Computed values

## AlHMe2 adsorbed on Ir(111), with a quarter layer of O in fcc hollows (2×2), coverage 0.98 per nm², reacted: split into AlCH3 (on Ir and O), H (on Ir) and CH3 (on O), 1 Al-H and 1 Al-C bonds opened
vdW-DF2 results
shortest bond from adsorbate H to surface Ir: 1.65 Å